Within HSE06+SOC, In0.9375Al0.0625As/Hg0.5Mg0.5S0.25Se0.4375Te0.3125 on GaSb(110) is found to have a valence band discontinuity ΔE_v (positive if higher in the first layer) of 0.626 eV, a calculated E_g(first layer) of 0.334 eV and a calculated E_g(second layer) of 1.255 eV. Within a dielectric-dependent hybrid+SOC, the interface of BiGa0.75Lu0.25O3 with NaTa0.75Sb0.25O3, pseudomorphic on BiGa0.75Lu0.25O3(001) is found to have a valence band discontinuity ΔE_v (positive if higher in the first layer) of 1.068 eV, a calculated E_g(first layer) of 3.264 eV and a calculated E_g(second layer) of 4.454 eV. Within a dielectric-dependent hybrid+SOC, β-In0.5Ga1.5O3/β-In0.25Ga1.75O3 on β-In0.5Ga1.5O3(001) (remark: this method failed a lab check: barrier for holes) is found to have a valence band discontinuity ΔE_v (positive if higher in the first layer) of 0.028 eV. Within HSE06+SOC, Hg0.25Mg0.75Te/InSb on Hg0.25Mg0.75Te(110) is found to have a valence band discontinuity ΔE_v (positive if higher in the first layer) of -1.196 eV, a calculated E_g(first layer) of 1.845 eV and a calculated E_g(second layer) of 0.109 eV. Within a dielectric-dependent hybrid+SOC, PbTiO3/Ca0.5Pb0.5Sn0.25Ti0.75O3 on LSAT(001) is found to have a valence band discontinuity ΔE_v (positive if higher in the first layer) of -0.039 eV, a calculated E_g(first layer) of 2.300 eV and a calculated E_g(second layer) of 2.416 eV. Within a dielectric-dependent hybrid+SOC, the interface of β-Al0.5In0.25Ga1.25O3 with β-Al0.5Ga1.5O3, pseudomorphic on β-Al0.5In0.25Ga1.25O3(001) (remark: this method failed a lab check: barrier for holes) is found to have a valence band discontinuity ΔE_v (positive if higher in the first layer) of 0.011 eV. the interface of In0.25Ga0.75P with Zn0.8125Mg0.1875Se, pseudomorphic on Ge(110) was studied in HSE06+SOC, where its valence band discontinuity ΔE_v (positive if higher in the first layer) equals 0.652 eV, its calculated E_g(first layer) equals 1.904 eV and its calculated E_g(second layer) equals 2.498 eV. the interface of PbTiO3 with BaTiO3, pseudomorphic on BaTiO3(001) was studied in a dielectric-dependent hybrid+SOC, where its valence band discontinuity ΔE_v (positive if higher in the first layer) equals 0.905 eV, its calculated E_g(first layer) equals 2.360 eV and its calculated E_g(second layer) equals 3.187 eV. the interface of β-Al1.5In0.5O3 with β-Ga2O3, pseudomorphic on β-Ga2O3(010) was studied in a dielectric-dependent hybrid+SOC (remark: this method failed a lab check: barrier for holes), where its valence band discontinuity ΔE_v (positive if higher in the first layer) equals -0.225 eV. Al0.9375Ga0.0625P0.4375Sb0.5625/Cd0.5Mg0.5S0.9375Te0.0625 on InP(110) was studied in HSE06+SOC, where its valence band discontinuity ΔE_v (positive if higher in the first layer) equals 1.555 eV, its calculated E_g(first layer) equals 1.427 eV and its calculated E_g(second layer) equals 2.526 eV. Within HSE06+SOC, the interface of InAs0.125P0.875 with MgS0.625Te0.375, pseudomorphic on InP(110) is found to have a valence band discontinuity ΔE_v (positive if higher in the first layer) of 0.620 eV, a calculated E_g(first layer) of 1.244 eV and a calculated E_g(second layer) of 2.818 eV. Within a dielectric-dependent hybrid+SOC, SrHf0.25Ge0.75O3/AgNb0.75Sb0.25O3 on SrHf0.25Ge0.75O3(001) is found to have a valence band discontinuity ΔE_v (positive if higher in the first layer) of -0.636 eV, a calculated E_g(first layer) of 4.681 eV and a calculated E_g(second layer) of 2.558 eV.